Calculated properties

Mg₂LaPt in Cmcm, orthorhombic by HSE06 hybrid DFT -> N(E) within ~0.4 eV of E_F 0.456 states/eV per atom
CuZrBr₆ in C2, monoclinic by DFT-LDA -> maximum atom-resolved spin moment 0.357 μB
Mn2SiGe3 in Amm2 by MS0 (remark: not the ground state; doubtful: it includes the strain energy of another functional's geometry) -> alloy formation enthalpy from the I4/mmm parent compounds MnSi₂ and MnGe₂ 21.80 meV atom⁻¹
(11-20)-oriented VHfNbC₃ surface in P3m1, trigonal, 7.8 Å film by r2SCAN meta-GGA -> N(E) within ~0.2 eV of E_F 0.360 states/eV per atom
(10-10)-oriented Cu₂Si surface in P-62m, hexagonal, 9.9 Å film by r2SCAN meta-GGA -> WF 4.76 eV
Hg2Zn5Se2Te5 in P1, neutral Hg vacancy (next to 1 Se and 3 Te), 28-atom cell, from the pure elements by SCAN+rVV10 (remark: doubtful: it includes the strain energy of another functional's geometry) -> formation enthalpy 1.59 eV
Mg4Au2Zn in R-3m by r2SCAN meta-GGA -> N(E) within ~0.4 eV of E_F 0.268 states/eV per atom
Mo2SSe2Te in R3m, neutral S-on-Te antisite, 24-atom cell, from the pure elements by DFT-LDA (remark: doubtful: it includes the strain energy of another functional's geometry) -> formation enthalpy -1.31 eV
(110)-oriented Ru₂RhAl₃ surface in P4/mmm, tetragonal, 6.3 Å film by HSE06 hybrid DFT -> theoretical band gap 0.00 eV
strontium orthostannate in Cmce, orthorhombic, rubidium atom occupying a strontium lattice site, 1 in 8 by r2SCAN+D3(BJ) -> net magnetic moment of the simulation cell (spin only) 1 μB, maximum atom-resolved spin moment 0.574 μB
(110)-oriented Fe₅Pt₂PdNi₂ surface in P4/mmm, tetragonal, 5.6 Å film by DFT (PBEsol) (remark: doubtful) -> spin polarization around the Fermi energy -59.66 %
Sn₃SeTe₂ in P-3m1, trigonal by r2SCAN meta-GGA -> a 4.427 angstrom, c-axis lattice parameter 10.80 angstrom, D_calc 6.254 g/cm^3, avg. NN distance r_NN 3.105 angstrom, minimum nearest-neighbour distance 3.039 angstrom
K₂SCl₆ in Fm-3m, cubic, neutral missing chlorine atom, 36-atom cell by r2SCAN meta-GGA -> net magnetic moment of the simulation cell (spin only) 0.999 μB, maximum atom-resolved spin moment 0.365 μB
magnesium orthosilicate in Cmc2₁, orthorhombic, gallium atom occupying a magnesium lattice site (6-fold site), 1 in 12 by DFT (PBEsol) (remark: doubtful: the moment doesn't fit the electron count, so bands are partly filled on this k-mesh) -> net magnetic moment of the simulation cell (spin only) 0.875 μB, maximum atom-resolved spin moment 0.209 μB
β-Ge3N4 in P63/m by HSE06 hybrid DFT -> theoretical largest E_g near the Fermi energy 3.760 eV, theoretical HOMO-LUMO energy gap ΔE_HL 3.760 eV
HfZr₂B₆ in P6/mmm, hexagonal, tantalum atom occupying a zirconium lattice site, 1 in 12 by r2SCAN+D3(BJ)-ATM -> N(E) within ~0.4 eV of E_F 0.113 states/eV per atom